Crystal, Symmetry, System, Functional, Remark, Result
InGa3Al4Sb8, R3m, -, r2SCAN, without LO-TO splitting, top zone-centre optical mode 329 1/cm
cubic yttrium germanide YGe3, "Pm-3m, cubic", -, LDA, doubtful, avg. Fermi velocity v_F 7.443 10⁵ m/s
MgMoSe4, P2/c, -, r2SCAN, -, crystal density 5.112 g/cm³; average nearest-neighbor distance 2.457 Å; a-axis lattice constant 5.882 Å; unit cell dimension b 7.655 Å; c lattice constant 6.293 Å; β angle of the conventional unit cell 90.13 °
triclinic zirconium tin oxide Zr5Sn3O16, "P1, triclinic", -, r2SCAN, -, average volume per atom 11.2 Å3/atom
monoclinic barium gallium tantalum oxide BaGaTaO5, "C2/c, monoclinic", -, r2SCAN, -, mean high-frequency relative permittivity 4.007; long-wavelength index of refraction (isotropic average) 2.002
tetragonal Ti-Ir-Cu compound TiIr2Cu, "P4/mmm, tetragonal", -, WC, -, enthalpy of formation -0.51 eV/atom
monoclinic ordered Rb0.5K0.5SbS2, "C2, monoclinic", -, PBEsol, -, average volume per atom 30.4 Å3/atom
high-temperature hexagonal BaAl2O4, -, +3% uniaxial strain along [0001], MACE-MPA-0 (machine-learned potential), -, E_strain 7.332 meV/atom; σ_uniaxial (tensile > 0) 5.011 GPa
rhombohedral CaScTeSe, "R3m, rhombohedral", -, PBEsol, -, bulk modulus B 61 GPa
orthorhombic Ag-Zn compound Ag3Zn5, "Cmmm, orthorhombic", -, r2SCAN, -, average volume per atom 15.2 Å3/atom
monoclinic ordered Mg0.25Cd0.75S0.75Se0.25, "Pm, monoclinic", -, PET-MAD-S 1.6 (machine-learned potential), -, enthalpy of formation -1.02 eV/atom
tetragonal cesium zinc fluoride Cs2ZnF5, "P4/mmm, tetragonal", -1% biaxial strain in the (001) plane, MACE-MPA-0 (machine-learned potential), -, average volume per atom 24.5 Å3/atom